the monoanion [Y(C₂H₄O₇P₂)(H₂O)₄]⁻ in water solution (capped trigonal prismatic, singlet, ligand bound by 3 phosphoryl O, protonated at alcohol O; ligand, in any protonation state: 1-hydroxyethane-1,1-diphosphonate) was studied in B3LYP-D4/C-PCM with 12 explicit outer waters, where its mean bond length from Y to the ligand's phosphoryl O equals 2.327 Å, its mean bond length from Y to water equals 2.399 Å, its number of hydrogen bonds donated to the outer waters equals 7 and its number of hydrogen bonds accepted from the outer waters equals 11.

Ni on Hf's site in HfSiO4 (I41/amd) (charge 0, spin 1, about C1 symmetry, nucleus: Hf with 8 O at 2.08 to 2.29 Å, 3.28 Å from the atom with the most spin) was studied in HSE06 hybrid DFT, where its net spin on the atom (in its Voronoi cell) equals 0.000 electrons.

Within r2SCAN meta-GGA, bismuth(112̄0) (R3̄m, #166) (A7 structure, 15.9 Å slab, relaxed in the 1×1 cell, cut between atomic planes 2.27 Å apart, for the Bi atom 1.97 Å below the outermost atom) (remark: may depend on the slab's thickness) is found to have an outward displacement from the bulk site of 0.11 Å, a lateral displacement from the bulk site of 0.08 Å, a Bader charge of 0.02 e and a shortest Bi-Bi distance of 3.056 Å.

Within r2SCAN meta-GGA, interstitial O paired with Cu substituting for Co in cobalt (Fm3̄m, #225) (108-atom host supercell) (remark: not checked against measurements; r2SCAN overstates cobalt's moment) is found to have a binding energy (of the most stable configuration found, positive if they attract) of 0.051 eV.